First-principles data

gaseous InMe2(vinyl) (name: dimethyl(vinyl)indium) was studied in binary-encounter-Bethe (BEB) theory on Hartree-Fock orbitals with an ωB97M-V threshold (remark: not checked against measurements), where its maximum of the total ionization cross section σ_ion(E) for electron collisions equals 15.2 Å² and its electron energy at the ionization cross section maximum equals 73 eV. Within binary-encounter-Bethe (BEB) theory on Hartree-Fock orbitals with an ωB97M-V threshold, gaseous Zr(OiPr)4 (name: tetraisopropoxozirconium) (remark: not checked against measurements; Hartree-Fock's electronic state may differ from DFT's) is found to have a maximum of the total ionization cross section σ_ion(E) for electron collisions of 41.5 Å² and an electron energy at the ionization cross section maximum of 81 eV. Within binary-encounter-Bethe (BEB) theory on Hartree-Fock orbitals with an ωB97M-V threshold, gaseous Pt(CO) (name: carbonylplatinum) (remark: not checked against measurements; its ionization threshold is unsure; Hartree-Fock's electronic state may differ from DFT's) is found to have a maximum of the total ionization cross section σ_ion(E) for electron collisions of 9.24 Å² and an electron energy at the ionization cross section maximum of 80 eV. gaseous RhOF (name: fluorooxorhodium) was studied in binary-encounter-Bethe (BEB) theory on Hartree-Fock orbitals with an ωB97M-V threshold (remark: not checked against measurements; Hartree-Fock's electronic state may differ from DFT's), where its maximum of the total ionization cross section σ_ion(E) for electron collisions equals 7.05 Å² and its electron energy at the ionization cross section maximum equals 100 eV. Within binary-encounter-Bethe (BEB) theory on Hartree-Fock orbitals with an ωB97M-V threshold, gaseous Ni(allyl)2 (name: bis(allyl)nickel) (remark: not checked against measurements; Hartree-Fock's electronic state may differ from DFT's) is found to have a maximum of the total ionization cross section σ_ion(E) for electron collisions of 17.2 Å² and an electron energy at the ionization cross section maximum of 80 eV. Within binary-encounter-Bethe (BEB) theory on Hartree-Fock orbitals with an ωB97M-V threshold, gaseous SiCpH (name: (cyclopentadienyl)hydridosilicon) (remark: not checked against measurements) is found to have a maximum of the total ionization cross section σ_ion(E) for electron collisions of 15.0 Å² and an electron energy at the ionization cross section maximum of 66 eV. gaseous Ga(NEtMe)2 (name: bis(ethylmethylamido)gallium) was studied in binary-encounter-Bethe (BEB) theory on Hartree-Fock orbitals with an ωB97M-V threshold (remark: not checked against measurements), where its maximum of the total ionization cross section σ_ion(E) for electron collisions equals 23.6 Å² and its electron energy at the ionization cross section maximum equals 76 eV. Within binary-encounter-Bethe (BEB) theory on Hartree-Fock orbitals with an ωB97M-V threshold, gaseous CBr3 (name: tribromomethyl radical) (remark: not checked against measurements) is found to have a maximum of the total ionization cross section σ_ion(E) for electron collisions of 13.2 Å² and an electron energy at the ionization cross section maximum of 64 eV. Within binary-encounter-Bethe (BEB) theory on Hartree-Fock orbitals with an ωB97M-V threshold, gaseous AlH2Et (name: ethyldihydridoaluminium) (remark: not checked against measurements) is found to have a maximum of the total ionization cross section σ_ion(E) for electron collisions of 9.69 Å² and an electron energy at the ionization cross section maximum of 66 eV. Within binary-encounter-Bethe (BEB) theory on Hartree-Fock orbitals with an ωB97M-V threshold, gaseous Mo(vinyl)F5 (name: pentafluoro(vinyl)molybdenum) (remark: not checked against measurements; Hartree-Fock's electronic state may differ from DFT's) is found to have a maximum of the total ionization cross section σ_ion(E) for electron collisions of 12.0 Å² and an electron energy at the ionization cross section maximum of 110 eV. Within binary-encounter-Bethe (BEB) theory on Hartree-Fock orbitals with an ωB97M-V threshold, gaseous MoCl4(OtBu) (name: (tert-butoxo)tetrachloromolybdenum) (remark: not checked against measurements; its ionization threshold is unsure; Hartree-Fock's electronic state may differ from DFT's) is found to have a maximum of the total ionization cross section σ_ion(E) for electron collisions of 26.8 Å² and an electron energy at the ionization cross section maximum of 76 eV. gaseous Co(C2H4) (name: (ethylene)cobalt) was studied in binary-encounter-Bethe (BEB) theory on Hartree-Fock orbitals with an ωB97M-V threshold (remark: not checked against measurements; its ionization threshold is unsure; Hartree-Fock's electronic state may differ from DFT's; a ground state's spin is unsure; spin-contaminated), where its maximum of the total ionization cross section σ_ion(E) for electron collisions equals 8.97 Å² and its electron energy at the ionization cross section maximum equals 68 eV. gaseous PO(OMe) (name: methoxooxophosphorus) was studied in binary-encounter-Bethe (BEB) theory on Hartree-Fock orbitals with an ωB97M-V threshold (remark: not checked against measurements), where its maximum of the total ionization cross section σ_ion(E) for electron collisions equals 8.05 Å² and its electron energy at the ionization cross section maximum equals 86 eV. Within binary-encounter-Bethe (BEB) theory on Hartree-Fock orbitals with an ωB97M-V threshold, gaseous [CuBr]2 (name: copper monobromide dimer) (remark: not checked against measurements; Hartree-Fock's electronic state may differ from DFT's) is found to have a maximum of the total ionization cross section σ_ion(E) for electron collisions of 12.8 Å² and an electron energy at the ionization cross section maximum of 86 eV. gaseous TaCl5(NH3) (name: amminepentachlorotantalum) was studied in binary-encounter-Bethe (BEB) theory on Hartree-Fock orbitals with an ωB97M-V threshold (remark: not checked against measurements; its ionization threshold is unsure; Hartree-Fock's electronic state may differ from DFT's), where its maximum of the total ionization cross section σ_ion(E) for electron collisions equals 21.4 Å² and its electron energy at the ionization cross section maximum equals 74 eV. gaseous IrO(OH) (name: hydroxooxoiridium) was studied in binary-encounter-Bethe (BEB) theory on Hartree-Fock orbitals with an ωB97M-V threshold (remark: not checked against measurements; Hartree-Fock's electronic state may differ from DFT's), where its maximum of the total ionization cross section σ_ion(E) for electron collisions equals 7.93 Å² and its electron energy at the ionization cross section maximum equals 89 eV.